wurtzite gallium mononitride, F_{N}–P_{N}, charge +1, spin 1/2, about C1 symmetry, nucleus: Ga with 4 N at 1.93 to 1.95 Å, 5.17 Å from the atom with the most spin
functional: PBEsol on HSE06 geometries
remark: this charge is never the stable one; the sign means little, as η is near 1
nuclear quadrupole coupling constant (NQCC) of gallium-69: -5.42 MHz

h-BN (P63/mmc), Be on B's site, at the measured lattice, charge 0, spin 1/2, about C2v symmetry, nucleus: Be with 3 N at 1.54 to 1.58 Å, part of the defect, 1.58 Å from the atom with the most spin
functional: DD-PBE0 on HSE06 geometries
isotropic part of the beryllium-9 hyperfine coupling tensor: 4.03 MHz
⁹Be dipolar HFC constant A_dip (A∥ = A_iso + 2A_dip): -0.92 MHz
beryllium-9 nuclear quadrupole coupling constant (NQCC): 2.41 MHz
net spin within the atom's Voronoi cell: -0.009 electrons

bixbyite scandium sesquioxide, Mg_{Sc}–Hᵢ, charge 0, C1 symmetry, local vibrational mode: the highest of 3, mainly a stretch of O-H
functional: r2SCAN
proportion of the vibrational mode's kinetic energy localised on the hydrogen of the defect: 0.93
squared amplitude of the normalised mass-weighted eigenvector on one O atom at a distance of 1.01 Å from the defect H: 0.07
angle of the mode eigenvector to a ⟨111⟩ axis at the defect's hydrogen atom: 17 °

cubic ordered AlSb₀.₇₅As₀.₂₅ (P4̄3m), Ca_{Al} center, an ordered alloy, with the pure elements as reservoirs
functional: r²SCAN+rVV10 with HSE06 band edges
remark: not checked against measurements
E_form (E_F at midgap): 0.04 eV
most stable charge state with the Fermi level at midgap: -1 e

cassiterite (tin(IV) oxide), Ir_{Sn} center, net spin 1 μB at charge +2 and 2 μB at charge +1
functional: DD-r²SCAN
charge-state transition level (2+/+) referenced to the VBM: 0.58 eV
charge-state transition level (2+/+) under the CBM: 3.40 eV

tetragonal (P42/nmc) HfO2 with Si on 6.25% of the cation sites and Sn on 6.25% of the cation sites, stress-free, one quasi-random Hf28Si2Sn2O64 cell
functional: r²SCAN+rVV10
remark: the tetragonal cell is distorted, and is tetragonal only on average
crystal volume per cation-sublattice site: 33.08 Å³

tetragonal elemental tantalum (P4₂/mnm), bound vacancy–carbon pair, the lowest of the inequivalent Ta sites, vacancies in equilibrium, under 1 bar each of CH4 and H2, if no compound forms
functional: r²SCAN+rVV10 on rescaled r²SCAN geometries
remark: not checked against measurements
log10 of the equilibrium concentration of dissolved C in atoms per host atom at 100 °C: -34.1
log10 of the equilibrium concentration of dissolved C in atoms per host atom at 400 °C: -16.8
log10 of the equilibrium concentration of dissolved C in atoms per host atom at 800 °C: -8.5

gas-phase silylation Ti(CH3)2Cp2 + SiH4 → Ti(SiH3)(CH3)2Cp + CpH
functional: transition-state theory with Eckart tunneling on ωB97M-V//ωB97X-D3(BJ)
remark: not checked against measurements; part of the path wasn't followed, so the barrier may be higher
log10 per-collision reaction probability (HPL, 100 °C): -36.6
log10 per-collision reaction probability (HPL, 200 °C): -30.0
log10 per-collision reaction probability (HPL, 300 °C): -25.8
log10 per-collision reaction probability (HPL, 400 °C): -22.7

single Rh interstitial in amorphous SiOₓ, x = 1.75, charge +1, Fermi level at mid-gap, mean over cells' lowest sites
functional: HSE06 on r²SCAN geometries
remark: not checked against measurements; the glass is a bond-switching model
incorporation energy relative to an isolated Rh atom: -2.10 eV

amorphous In-Ga oxide (In:Ga = 1:1), Ga atom (bonded to 4 O; 2.73 Å from the defect) at interstitial H (charge -1; as a hydroxyl; nearest metals Ga at 2.3 Å, In at 2.6 Å, In at 2.7 Å, Ga at 2.7 Å and Ga at 2.7 Å)
functional: r2SCAN
remark: not checked against measurements; a learned potential made the glass; metals trap two of the electrons, and in HSE06 such forms are almost never as stable as charge +1; includes a lasting rearrangement of the glass; without the cell's charged background, about 0.2 eV higher per unit of positive charge; with the core hole its sign may differ
Ga 1s BE shift (initial state only) vs. mean Ga BE of the defect-free film: 0.01 eV
defect-induced initial-state shift in the Ga 1s binding energy of the same atom: 0.17 eV

sapphire (aluminum(III) oxide), Ca_{Al}–Vac_{O}, charge +2, spin 1/2, about C1 symmetry, nucleus: Ca with 8 O at 2.10 to 2.79 Å, part of the defect, 2.78 Å from the atom with the most spin
functional: HSE06
remark: the isotropic part lacks core polarization
⁴³Ca Fermi contact coupling: 2.33 MHz
anisotropic ⁴³Ca hyperfine constant b (A∥ = a + 2b): -0.23 MHz

isolated Pd adatom on Zn(0001)
functional: RPBE
remark: the same calculation in r2SCAN+rVV10 missed its lab check on barriers
hopping barrier along the easiest diffusion direction: 0.017 eV

o-hafnium(IV) oxide (Pca2₁), Sc_{Hf}–Hᵢ, charge 0, C1 symmetry, atom: the defect's H, with 1 O, 1 Sc and 1 Hf as neighbours
functional: r2SCAN
H...O separation to the closest acceptor toward which the O-H bond is directed: 2.05 Å
O···O distance to the nearest acceptor that the O–H bond points toward: 2.71 Å
O-H···O angle to the nearest acceptor that the O-H bond points toward: 124 °

interstitial H near the interface of SiO2 on GaN(1-100), 5.3 Å into the GaN from interface 1, bonded to 1 N at charge +1, bonded to 3 Ga at charge -1
functional: TASK
remark: one site in one model; one charge is only metastable; its depth differs with its charge; the same calculation in HSE06 missed its lab check
thermodynamic charge transition level ε(+1/0) referenced to the GaN valence band maximum: 3.34 eV

acid dissociation [Pb(C₄H₄O₆)(H₂O)₂] ⇌ [Pb(C₄H₃O₆)(H₂O)₂]⁻ + H⁺ in water, ligand, in any protonation state: L-tartrate
functional: ωB97M-V/SMD//B3LYP-D4 with 12 explicit outer waters
remark: this method missed its lab check; the method's mean absolute error on like measurements is 1.6 log units
−log₁₀ K_a (T = 25 °C): 4.7
standard Gibbs free energy of reaction at 25 °C: 27.0 kJ mol⁻¹

clean (110)-oriented GaSb surface, reaction As(CH3)3(g) → As(CH3)2* + CH3* (dissociative adsorption; As(CH3)2 goes to the Sb atom and CH3 to the Ga atom) at two bonded surface atoms (bare Ga and bare Sb), 1.58 nm² cell
functional: transition-state theory on HSE06-D3(BJ)//r²SCAN+rVV10
remark: r2SCAN+rVV10 missed its lab check on barriers; a lower path may exist; one fragment hasn't reached its own site
log10 of the gas-surface reaction rate in s⁻¹ per free site at a reactant gas pressure of 1 Torr and 400 °C: -8.3
log10 of the gas-surface reaction rate in s⁻¹ per free site at a reactant gas pressure of 1 Torr and 550 °C: -6.5
log10 of the gas-surface reaction rate in s⁻¹ per free site at a reactant gas pressure of 1 Torr and 700 °C: -5.3
log10 of the rate constant in s⁻¹ from the adsorbed state at 400 °C: -6.0
log10 of the rate constant in s⁻¹ from the adsorbed state at 550 °C: -2.6
log10 of the rate constant in s⁻¹ from the adsorbed state at 700 °C: -0.2

Ge(001)-(2×1), bare except at the reaction site, reaction BCl* → B* + Cl* (decomposition of an adsorbed fragment; the group's Cl moves to a surface Ge atom that is two bonds from its site) bridging the two atoms of one dimer (Ge and Ge), 2.56 nm² cell
functional: r²SCAN+rVV10
ΔE_ZPE of activation: -0.04 eV
zero-point vibrational contribution to the energy of reaction: -0.02 eV

Sb-doped 2H-WSe₂ (P63/mmc) with 1% of Se sites substituted (3.2×10²⁰ cm⁻³), bulk layered crystal, periodic array of neutral dopants, at the undoped r2SCAN+rVV10 lattice, no spin-orbit coupling
functional: r²SCAN on r²SCAN+rVV10 geometries
remark: the same calculation in HSE06 missed its lab check; the sampled k-points may miss some valleys
optical effective mass m*_opt of the dopant-free host with as many holes and a uniform neutralizing background: 0.858 m_e
bare plasma frequency ω_p of the pristine host at equal hole density in a uniform neutralising background: 0.720 eV

3C-SiC (F-43m), interstitial H next to interstitial H, 3C polytype, charge 0, Cs symmetry, local vibrational mode: the highest of 5, mainly a stretch of C-H
functional: HSE06 at r²SCAN's lattice
remark: rough, as the stretch pulls hard on its neighbours
ω_harm: 3286 1/cm

c-elemental silicon, Se_{Si}–Niᵢ, net spin 0 μB at charge +2 and 1 μB at charge +1
functional: HISS
remark: such values missed their lab check
0 K emission peak width (FWHM) for capture of a CBM electron by the +2 charge state: 0.07 eV
spectral width of the emission at T = 0 K (h⁺ capture, initial q = +1): 0.08 eV

hydroxylated bixbyite In2O3(111), with 3.4 bridging OH per nm², surface In atom (bonded to 5 O; 1.4 Å below the adsorbate-free surface's top heavy atom) beside the adsorbed product of the step O-InMe2* + O3 → O-InMe(CH2-OOOH)* (earlier: InMe3 binds at O-H and loses Me as CH4), coverage 0.56 per nm²
functional: PBEsol ΔSCF on r²SCAN+rVV10 geometries
remark: its lab check passed, but had no case like this; the product may have lower forms
E_B(In 3d5/2) − E_B(substrate In 3d5/2): 0.37 eV

layer of (001)-oriented m-HfO₂ with an amorphous SiO₂ underlayer, O vacancy with added 2 F (charge 0; 0.1 Å into the amorphous SiO2 from the interface; nearest its centre are F at 1.1 Å, F at 1.4 Å and Si at 2.0 Å) in a stack
functional: PBEsol on HSE06 geometries
remark: atoms' shifts narrowly missed their lab check; one small model of the interface; atoms move off their sites
defect-induced Hf 4f core-level binding-energy shift without final-state effects, for an individual atom 4.5 Å from the defect centre: 0.04 eV

a-Ga-Zn-O (cation ratio Ga:Zn = 5:1), Ga atom (bonded to 5 O; to 4 O without the defect; 2.29 Å from the defect) (the higher in coupling of 2 such) at interstitial H (charge -1; as a hydroxyl; nearest metals Ga at 2.3 Å, Ga at 2.3 Å, Zn at 3.0 Å, Ga at 3.0 Å and Ga at 3.1 Å)
functional: r2SCAN
remark: such values missed their lab check; a learned potential made the glass; the structure isn't a minimum in HSE06; metals trap two of the electrons
gallium-71 quadrupolar coupling C_Q: 19.1 MHz
asymmetry η_Q of the quadrupole coupling tensor: 0.52

low-cristobalite SiO₂(101) with 4.9 single silanol groups per square nanometre, reaction O-H* + Ta(NMe2)5 → O-Ta(NMe2)4* + HNMe2 (first ligand exchange), 1.63 nm² cell
functional: RPBE//r²SCAN+rVV10
remark: r2SCAN+rVV10 missed its lab check on barriers; a lower path may exist; the saddle may be that of another motion
ΔE_TS with reactants at infinite separation as reference: 0.98 eV
reverse barrier (largest rise from a minimum to a saddle): 0.45 eV

Mo(CO)₆ on a Si₀.₅Ge₀.₅(100) slab with Si-bound OH and Ge-bound H on each dimer, on alternating sides of the row, coverage 0.82 per nm², intact
functional: HSE06-D3//r²SCAN+rVV10
remark: not checked against measurements; one random arrangement of the alloy
adsorption energy, defined as E(adsorbate/surface) − E(surface) − E(free adsorbate): -0.69 eV

near-surface Si diffusion into the Al-terminated Al₃Ti(110) slab, 1.4 Si atoms/nm², from its most stable site on the surface to that up to 2.15 Å deep
functional: RPBE + harmonic transition-state theory on rescaled rev-vdW-DF2 geometries and vibrations
remark: not checked against measurements; metastable, as a structure with a displaced host atom lies lower; a lower minimum on the outer side makes the barrier from there higher; the saddle leads to a state with a displaced host atom
log₁₀[k(200 °C)/s⁻¹]: -4.9
log₁₀[k(300 °C)/s⁻¹]: -2.0
log₁₀[k(400 °C)/s⁻¹]: 0.2

wurtzite aluminium nitride (P6₃mc), Zn_{Al}–Vac_{N}, net spin 0 μB at charge 0 and 1 μB at charge -1
functional: r2SCAN
remark: such energies were too low in their lab check
vertical absorption energy for exciting an electron from the defect at charge -1 to the conduction band: 1.54 eV
vertical photoluminescence energy for hole capture at charge -1: 3.36 eV

isolated In adatom on clean m-ZrO₂(1̄11)
functional: transition-state theory on HSE06//r²SCAN+rVV10 with r²SCAN+rVV10's prefactor
remark: the same calculation in r2SCAN+rVV10 missed its lab check on barriers
hop frequency per pathway in the easiest direction at 25 °C: 4.1e+07 s⁻¹
hop frequency per pathway in the easiest direction at 100 °C: 3.7e+08 s⁻¹
hop frequency per pathway in the easiest direction at 250 °C: 4.6e+09 s⁻¹
hop frequency per pathway in the easiest direction at 400 °C: 1.8e+10 s⁻¹

bilayer of BiTeI (I-Bi-Te from the bottom) on BiTeI (Te-Bi-I from the bottom) in AbC BcA stacking, sites lettered from the bottom, anions in capitals
functional: rev-vdW-DF2
remark: not checked against measurements
valence band edge referenced to the upper vacuum level: -5.689 eV
CBM vs. vacuum (top surface): -4.287 eV

1L MoS₂ + 8.6 Cl nm⁻², recoil ejection of MoCl5 from the surface, kick along the outward normal to the group MoCl5 as a whole, which has 1 Mo-S bond to the surface and whose Mo lies 1.66 Å below the highest atom, 1.40 nm² cell at 0 K
functional: r2SCAN
remark: not checked against measurements
ΔE for removal of neutral MoCl₅ to infinity (all atoms frozen): 1.79 eV

the reaction Mo((CH3)3CN)2Cl2* → Mo((CH3)3CN)2Cl* + Cl* on Mo(110) precovered with 11.4 Si per nm², 1.75 nm² cell
functional: r²SCAN+rVV10//rev-vdW-DF2
remark: the same calculation in rev-vdW-DF2 missed its lab check on clean surfaces' barriers; the surface itself rearranges
transition-state energy relative to the gas-phase reactant: -2.73 eV

sphalerite zinc monoselenide, Vac_{Se} center, net spin 0 μB at charge +2 and 1 μB at charge +1
functional: r²SCAN + one-dimensional multiphonon theory with HSE06 coupling
remark: one charge is never the lowest (negative U); one vibration describes it poorly; such values missed their lab check badly, and real capture can be far faster
direct nonradiative multiphonon hole capture cross section at T = 300 K, initial charge state +1: 1e-18 cm²